Simulation summary

Ru_2 cluster on hydroxylated α-Al2O3(0001) with 15.3 bridging OH groups per nm², unreacted adsorbed state by DFT-PBEsol (remark: the same calculation in r2SCAN+rVV10 missed its lab check) => energy of the heaped or upright form less the flat-lying form -0.33 eV
Sn_4 on low-temperature (α) cristobalite SiO2(101), 4.9 F·nm⁻², unreacted adsorbed state by HSE06+D3(BJ)//r2SCAN+rVV10 (remark: the same calculation in r2SCAN+rVV10 missed its lab check; the flat form isn't level) => energy of the heaped or upright form less the flat-lying form 0.01 eV
Sn_5 cluster on the clean distorted cubic TaN(100) surface, unreacted adsorbed state by DFT-PBEsol (remark: the same calculation in r2SCAN+rVV10 missed its lab check; a soft, vacancy-free slab, unlike the real crystal) => energy of the heaped or upright form less the flat-lying form 0.13 eV
cluster of 6 Ta atoms on a MoS2 monolayer, unreacted adsorbed state by DFT-PBEsol (remark: the same calculation in r2SCAN+rVV10 missed its lab check; rests on an intact structure that is metastable against reacting with the surface) => energy of the heaped or upright form less the flat-lying form -2.41 eV
supported Ir_4 cluster on bare TiN(100), unreacted adsorbed state by DFT-PBEsol (remark: the same calculation in r2SCAN+rVV10 missed its lab check) => energy of the heaped or upright form less the flat-lying form -0.85 eV
a 5-atom Co cluster on bare GaN(10-10), unreacted with the surface by r2SCAN+rVV10 (remark: this method missed its lab check; its magnetic state differs between methods) => energy of the heaped or upright form less the flat-lying form 0.44 eV
4-atom Sn nucleus on H-terminated Si(111) (1 H per top Si), unreacted adsorbed state by DFT-PBEsol (remark: the same calculation in r2SCAN+rVV10 missed its lab check; rests on an intact structure that is metastable against reacting with the surface; the flat form isn't level) => energy of the heaped or upright form less the flat-lying form 0.15 eV
Ta6 cluster on Cu(111), unreacted adsorbed state by RPBE (remark: the same calculation in r2SCAN+rVV10 missed its lab check; a larger cell may hold a lower, longer shape) => energy of the heaped or upright form less the flat-lying form -0.65 eV